Computed values

Task: estimate the PBE0-D3(BJ)//ωB97X-D3(BJ) result for the gas-phase dissociative ionization e⁻ + ZnMe2(PH3) → ZnMe2⁺ + PH3 + 2 e⁻ (remark: not checked against measurements).
Answer: thermodynamic energy threshold E_thr at 0 K 8.89 eV

Task: estimate the HSE06-D3//r²SCAN+rVV10 result for NF3 on AlN(0001) terminated by a 3:1 mix of NH2 and NH3 on the top Al atoms (coverage 1.00 per nm², intact) (remark: not checked against measurements; the slab has an unscreened polarization field).
Answer: energy of adsorption, negative when adsorption is favorable -0.13 eV

Q: What does HSE06 ΔSCF on r²SCAN geometries give for Zr on Ga's site in zinc-blende GaAs (space group F-43m) (charge +1, atom: Ga with 4 As at 2.44 to 2.48 Å, 4.1 Å from the defect) (remark: such values missed their lab check, which had only other elements; one k-point can split like atoms by about 0.3 eV)?
A: The Ga 2p core-electron binding energy shift (ΔCEBE) relative to the pristine lattice is 0.28 eV.

Q: What does r²SCAN-D4//ωB97X-D3(BJ) give for gaseous NbOF (name: fluorooxoniobium) (remark: the singlet is spin-contaminated, so the true gap is probably about twice this)?
A: The E_el(S = 0) − E_el(S = 1) is 0.22 eV.

Q: What does rev-vdW-DF2 give for the band of the O-H stretch of weakly hydrogen-bonded OH bonded to Hf (one mode per cell) at the reacting site after the step Mo(CO)6 → Mo(CO)5* + CO on hydroxyl-terminated monoclinic HfO2(-111) with 2.3 terminal and 2.3 bridged OH per nm² (1.3 nm² cell) (remark: not checked against measurements; the product may have lower forms)?
A: The infrared intensity per cell for polarization perpendicular to the surface is 8.4 km/mol.

Task: estimate the ωB97X-D3(BJ) result for gaseous ZrFCl2 (name: dichlorofluorozirconium).
Answer: harmonic wave number ν̃ of vibration 1 of 6 in order of increasing energy 64 cm^-1, harmonic wave number ν̃ of vibration 2 of 6 in order of increasing energy 90 cm^-1, harmonic wave number ν̃ of vibration 3 of 6 in order of increasing energy 134 cm^-1, harmonic wave number ν̃ of vibration 4 of 6 in order of increasing energy 384 cm^-1, harmonic wave number ν̃ of vibration 5 of 6 in order of increasing energy 434 cm^-1 and harmonic wave number ν̃ of vibration 6 of 6 in order of increasing energy 668 cm^-1

Q: What does transition-state theory on HSE06-D3(BJ)//r²SCAN+rVV10 give for the etch step (*O)3GeF + H2O(g) → (*O)2GeF(OH) + *OH (H2O breaking the Ge-O back bond; Ge in place of the reacting Si atom) on α-cristobalite SiO2(101) slab terminated by 4.9 single Si–OH groups per nm² of surface (1.63 nm² cell) (remark: r2SCAN+rVV10 missed its lab check on barriers; a higher saddle may lie on the way)?
A: The log10 reaction rate (s⁻¹ per free site, from gas, 1 Torr, 25 °C) is -11.0, the log10 reaction rate (s⁻¹ per free site, from gas, 1 Torr, 250 °C) is -5.5, the log10 reaction rate (s⁻¹ per free site, from gas, 1 Torr, 600 °C) is -2.5, the log10(k/s⁻¹) for barrier crossing from the adsorbed state at 25 °C is -10.8, the log10(k/s⁻¹) for barrier crossing from the adsorbed state at 250 °C is -1.1 and the log10(k/s⁻¹) for barrier crossing from the adsorbed state at 600 °C is 4.0.

Q: What does harmonic transition-state theory on RPBE//rev-vdW-DF2 give for the reaction AlH(CH3)2Cl* + RhCl2* → Al(CH3)2Cl* + RhHCl2* on the Al/Rh-terminated RhAl(110) surface (remark: a bond is so stretched that an adsorbate may be little more than its pieces; close to its periodic image, so may depend on the cell's size; only an estimate, as no saddle converged; further bonds break past the saddle)?
A: The common logarithm of the rate constant of the forward reaction in s⁻¹ per site, at 200 °C and unit coverages is 3.1, the common logarithm of the rate constant of the forward reaction in s⁻¹ per site, at 300 °C and unit coverages is 4.8 and the common logarithm of the rate constant of the forward reaction in s⁻¹ per site, at 400 °C and unit coverages is 6.1.

Task: estimate the HSE06 on r²SCAN geometries result for a Zn atom (bonded to 4 O; to 5 O without the defect; 3.06 Å from the defect) at an O vacancy (charge +2; the missing O was bonded to 2 In and 1 Ga; nearest metals Ga at 2.4 Å, In at 2.5 Å, In at 2.5 Å, Ga at 3.0 Å and Zn at 3.1 Å) in non-crystalline InGaZnO4 (remark: such values missed their lab check; a learned potential made the glass).
Answer: nuclear quadrupole coupling constant C_Q of ⁶⁷Zn 31.4 MHz

Task: estimate the ωB97X-D3(BJ) result for the transition state of the gas-phase abstraction Ru(chd)(CO)3 + CH3 → Ru(cyclo[CH2CHCHCHCHCH])(CO)3 + CH4 (doublet path; chd: 1,3-cyclohexadiene).
Answer: d(C–H) of the breaking bond 1.27 Å, bond order (Mayer) of the C–H bond undergoing cleavage 0.57, forming C–H bond length 1.44 Å and Mayer bond order between the bond-forming C and H atoms 0.47

Task: estimate the LAK with a full core hole on r²SCAN geometries result for an O atom (neighbours Zn at 2.00 Å (which has 4 O), In at 2.10 Å (5 O), In at 2.11 Å (6 O), Zn at 2.13 Å (4 O); 2.59 Å from the defect) at an O vacancy (charge 0; the missing O was bonded to 2 In and 2 Zn; nearest metals In at 1.4 Å, Zn at 2.2 Å, Zn at 2.6 Å, Zn at 2.6 Å and In at 2.7 Å) in a-In–Ga–Zn–O with cation ratio In:Ga:Zn = 5:1:6 (1 eV broadening, energy scale calibrated to ZnO's measured peak) (remark: not checked against measurements; a learned potential made the glass).
Answer: absolute height of the 1st of 3 peaks in the oxygen K-edge absorption spectrum 1.02 Mb, cross section at the 2nd of 3 maxima in the O K-edge NEXAFS 0.68 Mb and O K-edge absorption cross section at the 3rd of 3 peaks 0.46 Mb

Q: What does r²SCAN molecular dynamics give for the recoil ejection of Si from the surface of pristine (100)-oriented Si0.5Ge0.5 surface with p(2×2)-ordered asymmetric dimers (kick along the outward normal to the Si atom, which has 3 Si-Ge bonds to the surface and lies 0.88 Å below the highest atom, 1.22 nm² cell at 0 K, one trajectory after a recoil of 6.391 eV)?
A: The elevation of Si relative to its starting height at an elapsed time of 85.05 fs is 3.51 Å, the elevation of Si relative to its starting height at an elapsed time of 112.87 fs is 4.02 Å and the elevation of Si relative to its starting height at an elapsed time of 148.64 fs is 4.52 Å.

Task: estimate the r²SCAN+rVV10 result for a surface Zr atom (bonded to 6 O, and to S of the adsorbate; 1.7 Å below the adsorbate-free surface's top heavy atom) beside reacted EtSH (split into C2H5S (on Zr) and H (on O)) on hydroxylated m-ZrO2(-111) at a bridging OH coverage of 4.5 nm⁻² (coverage 0.75 per nm²) (remark: other products may be lower).
Answer: shortest Zr-O bond distance 2.08 Å, max. Zr-O bond distance 2.31 Å and Zr–S(ads) bond length 2.61 Å

Task: estimate the r²SCAN+rVV10 result for N2H4 adsorbed on Si(100)-(2×1), with one NH2 and one H on each dimer, and every NH2 on the same side of the row (coverage 0.85 per nm², intact).
Answer: slab deformation energy 0.09 eV, distortion energy of the adsorbate, E_dist,ads 0.00 eV, interaction energy between the distorted adsorbate and distorted surface -0.60 eV, non-local van der Waals contribution to the adsorption energy -0.16 eV, change in vibrational zero-point energy (ZPE) due to adsorption 0.05 eV and harmonic wavenumber of the highest-frequency adsorbate mode 3546 cm^-1

Q: What does scalar-relativistic r²SCAN give for an isolated pair of neutral Be and Tc atoms (lowest electronic state found)?
A: The highest occupied one-electron energy level at an internuclear separation of 0.35 Å is -4.94 eV, the highest occupied one-electron energy level at an internuclear separation of 0.4 Å is -5.11 eV, the highest occupied one-electron energy level at an internuclear separation of 0.45 Å is -4.81 eV, the highest occupied one-electron energy level at an internuclear separation of 0.5 Å is -4.51 eV, the highest occupied one-electron energy level at an internuclear separation of 0.6 Å is -4.13 eV and the highest occupied one-electron energy level at an internuclear separation of 0.7 Å is -3.92 eV.

Task: estimate the ωB97M-V/C-PCM//B3LYP-D4 result for the aqueous cleavage of the Ga-O bond of Ga(OH)F(H2O)-OGa(OH)2(H2O) (a cluster model of Ga2O3) by F⁻ (3 further explicit waters, etchant at 1 mol/L, a path on which the metal first binds the new group) (remark: this method missed its lab check; the change with temperature is unreliable; the metal has fewer neighbors than in many solids, so may react far more easily than its film; the metal may hold too few waters; ωB97M-V's barriers on metals are below measured ones; forms with a further bridge, which can be much lower, were left out).
Answer: base-10 logarithm of the per-bond Eyring rate in s⁻¹ at 80 °C and an etchant concentration of 1 mol L⁻¹ 9.9

Q: What does HSE06 (relaxed in HSE06) give for Cl on O's site in amorphous In-Ga oxide (In:Ga = 3:1) (at an O site originally bonded to Ga at 1.84 Å, Ga at 1.88 Å, In at 2.18 Å, Fermi level at the conduction band minimum, against ½Cl2 and ½O2) (remark: a learned potential made the glass; not checked against measurements; one site in one model)?
A: The formation energy in charge state +1 is 2.28 eV.

Q: What does optB88-vdW//r²SCAN+rVV10 give for the reaction O-[C3H9Si]* + Hf(NMe2)4 → O-Hf(NMe2)3* + [C3H9Si]NMe2 (Hf(NMe2)4 = tetrakis(dimethylamido)hafnium) at a full inhibitor layer of (dimethylamino)trimethylsilane (bound by SiMe3(NMe2) + H* → SiC3H9* + C2H7N; 2.7 per nm²), less one molecule per cell, on amorphous Al2O3 with 7.2 OH/nm² (1.11 nm² cell) (remark: not checked against measurements; one patch of a glass that a learned potential made; the slab has a lower form)?
A: The energy of the transition state with respect to the separated reactants is -0.05 eV, the ΔE‡ (from the adsorbed state) is 1.33 eV, the final-state energy with products adsorbed, relative to reactants at infinite separation is -0.98 eV and the E(separated products) − E(separated reactants) is -0.55 eV.

Task: estimate the HSE06 + transition-state theory with a kT/h prefactor result for Si DB with Si_2O backbonding near the HfO2/Si(001) interface (0.6 Å into the Si from interface 2, the lower (001) face of Si against HfO2, total charge +1, reaction: Si-H + H on an anion → bare Si + H2) (remark: one path at one site in one model; the reactants have a lower arrangement; this method missed its lab check).
Answer: log10(k_f/s⁻¹) with zero-point energy correction at 125 °C -5.6 and log10(k_f/s⁻¹) with zero-point energy correction at 400 °C 2.2

Q: What does LAK ΔSCF on r²SCAN geometries give for an In atom (neighbours O at 2.11, 2.13, 2.27, 2.30 and 2.34 Å; H at 1.85 Å; nearest metal Zn at 3.05 Å; 1.85 Å from the defect) at an O vacancy holding one H (charge -1; as H on metal; the missing O was bonded to 4 In; nearest metals In at 1.9 Å, In at 2.0 Å, In at 2.3 Å, In at 2.3 Å and Ga at 3.5 Å) in amorphous In-Ga-Zn oxide (In:Ga:Zn = 3:1:2) (remark: not checked against measurements; a learned potential made the glass; metals trap two of the electrons, and in HSE06 such forms are almost never as stable as charge +1; without the cell's charged background, about 0.2 eV higher per unit of positive charge)?
A: The ΔBE(In 3d) relative to the In mean in the defect-free film is 0.13 eV.

Q: What does scalar-relativistic MP2 give for the H + Cd system (two neutral atoms in free space) (lowest electronic state found, relative to the separate atoms) (remark: not checked against measurements)?
A: The pair potential V(r) at r = 0.25 Å is 633.3 eV, the pair potential V(r) at r = 0.3 Å is 431.9 eV, the pair potential V(r) at r = 0.35 Å is 300.6 eV, the pair potential V(r) at r = 0.4 Å is 212.3 eV, the pair potential V(r) at r = 0.45 Å is 152.2 eV and the pair potential V(r) at r = 0.5 Å is 110.9 eV.

Q: What does PBEsol + Boltzmann transport with a constant mean free path give for orthorhombic lutetium gold telluride (Lu5Au2Te2) (space group Cmce) (r2SCAN structure, axes b < c < a) (remark: the same calculation in r2SCAN missed its lab check; without dispersion, so weakly bound layers or chains may lie too far apart; so anisotropic that a polycrystal's value can lie far from the mean)?
A: The apparent carrier density 1/(e·abs(⟨R_H⟩)) at 295 K is 1.59 ×10²² cm⁻³ and the carrier Hall mobility normalised to a mean free path of 1 nm at 295 K is 1.24 cm2/V·s.

Task: estimate the r²SCAN + T-matrix and Boltzmann transport result for B-site Ga in c-BN (neutral, 1e20 defects/cm³) (remark: this method missed its lab check).
Answer: ⟨τ_ph-def⁻¹⟩ at 3 THz 0.75 ns⁻¹, ⟨τ_ph-def⁻¹⟩ at 4 THz 3.4 ns⁻¹, ⟨τ_ph-def⁻¹⟩ at 6 THz 81 ns⁻¹, ⟨τ_ph-def⁻¹⟩ at 8 THz 510 ns⁻¹, ⟨τ_ph-def⁻¹⟩ at 12 THz 77 ns⁻¹ and ⟨τ_ph-def⁻¹⟩ at 16 THz 89 ns⁻¹

Task: estimate the DFT-r2SCAN result for a Cu interstitial defect in tetragonal ZrSiO4 (space group I4_1/amd) (in the lowest form on its migration path) (remark: not checked against measurements).
Answer: min eig(P_ij), elastic dipole tensor, q = +1, E_F − E_VBM = 0 (positive for expansion) 6.3 eV, middle eigenvalue of the elastic dipole tensor, charge state +1, E_F at the valence band maximum (positive for lattice expansion) 11.3 eV and largest principal value of the elastic dipole tensor in charge state +1 with the Fermi level at the VBM (positive for lattice expansion) 13.0 eV

Q: What does PBEsol ΔSCF on r²SCAN+rVV10 geometries give for a C atom (in C5H5; bonded to H and 2 C; one of 3 alike) of the adsorbed product of the step RuCp2 → Ru(C5H5)* + C5H5* on bare TiN(100) (coverage 0.86 per nm²) (remark: not checked against measurements; the product may have lower forms)?
A: The C 1s core-level shift relative to C bonded to H, 2 C and Ru in gas-phase RuCp2 (adsorbate-free surface's work function added) is -2.83 eV.

Task: estimate the r²SCAN+rVV10 result for a 180° ferroelectric domain wall lying in the (21-30) plane of wurtzite GaN (an IDB* with a kink every 2½ cells, whose step moves those kinks, at +1% biaxial strain across the polar axis).
Answer: d_mean(Ga) inside a domain 1.954 Å, ⟨d(Ga)⟩ at the DW 1.949 Å and ⟨d(Ga)⟩, saddle point of wall motion 1.946 Å

Q: What does transition-state theory with Eckart tunneling on PBE0-D3(BJ)//ωB97X-D3(BJ) give for the gas-phase reaction WF6 + SiH3OH → W(OSiH3)F5 + HF (second reactant: a molecular model of a lone silanol, in its smallest model; surface modeled: silica) (remark: not checked against measurements)?
A: The log10 rate constant (cm3 molecule-1 s-1, 100 °C, high-P limit) is -22.7, the log10 rate constant (cm3 molecule-1 s-1, 200 °C, high-P limit) is -21.0, the log10 rate constant (cm3 molecule-1 s-1, 300 °C, high-P limit) is -19.8 and the log10 rate constant (cm3 molecule-1 s-1, 400 °C, high-P limit) is -19.0.

Task: estimate the ωB97M-V//ωB97X-D3(BJ) result for the gas-phase ion-pair formation e⁻ + ZnEt(iPr) → ZnEt⁻ + iPr⁺ + e⁻ (remark: not checked against measurements).
Answer: thermodynamic energy threshold E_thr at 0 K 9.05 eV

Q: What does rev-vdW-DF2 give for SnF4 adsorbed on bare Cu(111) (coverage 1.14 per nm², intact) (remark: partly dissociated, with a bond stretched by over 18%)?
A: The min. d(F–Cu), adsorbate F to surface Cu is 2.00 Å.

Q: What does r²SCAN+rVV10//rev-vdW-DF2 give for SiH3CH3 adsorbed on Ni-terminated δ-Ni2Si(100) (axes b < a < c) (remark: the same calculation in rev-vdW-DF2 missed its lab check)?
A: The E_ad (negative = bound) is -2.10 eV and the reaction energy to form it from the gases CH4, SiH4 and H2 is -1.84 eV.

Task: estimate the r²SCAN+rVV10 result for Ce-doped m-Hf0.5Zr0.5O2 (P21/c), 6.25 cat% Ce (clamped to the polar phase's (111) plane at 0% biaxial strain, in its own lowest orientation, one quasi-random Hf15Zr15Ce2O64 cell) (remark: the monoclinic phase is strongly distorted).
Answer: effective coordination number of Ce 6.4, mean Ce bond length 2.264 Å, effective coordination number of Hf 6.2, mean Hf bond length 2.114 Å, effective coordination number of Zr 6.3 and mean Zr bond length 2.133 Å

Task: estimate the r²SCAN-D4/SMD//B3LYP-D4 result for the breaking of the Si-N bond in a cluster model of SiBN, Si(OH)3-NHBH2, on reaction with HF2⁻ in the aqueous phase (3 further explicit waters, etchant at 1 mol/L, associative path) (remark: this method missed its lab check).
Answer: free energy of the pre-reaction complex with respect to the isolated reactants at 25 °C -0.9 kJ/mol, first transition-state free energy referenced to the reactants at infinite separation (silicon–fluorine bond formation, 25 °C) 55.3 kJ/mol, Gibbs free energy of the first intermediate (adduct) relative to the separated reactants at 25 °C 23.9 kJ/mol, Gibbs free energy change from the separated reactants to the second intermediate, an adduct, at 25 °C 62.5 kJ/mol, ΔG(TS3, Si–N cleavage) vs. separated reactants at 25 °C 64.7 kJ/mol and ΔG_PC relative to isolated reactants (T = 25 °C) -54.7 kJ/mol